DFT results

Within DFT (PBEsol), the (001) surface of YRe4Si2 in P42/mnm (4.1 Å film) is found to have a density of electronic states g(E) within roughly 0.2 eV on either side of the Fermi level of 0.832 states/eV per atom.
A (111)-oriented surface of Mg2NSc6 in Fm-3m, #225 (10.4 Å film) was studied in DFT (PBEsol), where its density of electronic states g(E) within roughly 0.2 eV on either side of the Fermi level equals 1.561 states/eV per atom.
A (101) film of Rh5Al (about 11 Å thick ({331} on the underlying cubic axes), with Ir for the outermost Rh) was studied in hybrid DFT (HSE06), where its density of electronic states g(E) within roughly 0.2 eV on either side of the Fermi level equals 0.649 states/eV per atom.
Within DFT (PBEsol), FePt3V2 in Cmmm, #65 (remark: not the ground state) is found to have a density of electronic states g(E) within roughly 0.2 eV on either side of the Fermi level of 1.121 states/eV per atom, a spin polarisation of the electronic states near the Fermi level of 14.72 %, a G_H of 139.4 GPa, a Young's modulus (Voigt–Reuss–Hill average) of 350.6 GPa, a largest atomic spin magnetic moment of 2.165 μB and a Poisson's ratio (Hill) of 0.257.
Within DFT (LDA), a (100)-oriented surface of GaNi2Pt in I-4m2, #119 (7.5 Å film) is found to have a density of electronic states g(E) within roughly 0.2 eV on either side of the Fermi level of 1.287 states/eV per atom.
A (010)-oriented surface of Si4Sr5 in C2/m, #12 (9.6 Å film) was studied in DFT (r2SCAN), where its density of electronic states g(E) within roughly 0.2 eV on either side of the Fermi level equals 0.502 states/eV per atom.
Within DFT (r2SCAN), a (10-10)-oriented surface of AsPt in P6_3/mmc, #194 (6.7 Å film) is found to have a density of electronic states g(E) within roughly 0.2 eV on either side of the Fermi level of 0.600 states/eV per atom.
Ru3Ti4W in P4/mmm, #123 was studied in DFT (r2SCAN), where its density of electronic states g(E) within roughly 0.2 eV on either side of the Fermi level equals 0.497 states/eV per atom.
A (010)-oriented surface of Ge4Ti3Zr2 in P2_1/c, #14 (13.8 Å film) was studied in DFT (LDA), where its density of electronic states g(E) within roughly 0.2 eV on either side of the Fermi level equals 0.787 states/eV per atom.
Within hybrid DFT (HSE06), the (110) surface of RhSn2 in Fm-3m (11.2 Å film) (remark: doubtful) is found to have a density of electronic states g(E) within roughly 0.2 eV on either side of the Fermi level of 0.367 states/eV per atom.
Within DFT (PBEsol), a (001)-oriented surface of Au6RhZr2 in C2/m, #12 (6.2 Å film) (remark: doubtful) is found to have a density of electronic states g(E) within roughly 0.2 eV on either side of the Fermi level of 0.824 states/eV per atom.
A (0001) slab of CuPt2 (about 13 Å thick, with Pd for the outermost Pt) was studied in DFT (LDA), where its density of electronic states g(E) within roughly 0.2 eV on either side of the Fermi level equals 0.969 states/eV per atom.